DFT results

Crystal; Symmetry; System; Functional; γ_surf [J m⁻²]
(101)-oriented LiRhSiO4 surface; #62; -; DFT (r2SCAN); 1.4
BeZnGa2As2Te2; P2221; (010) surface; DFT (r2SCAN); 0.6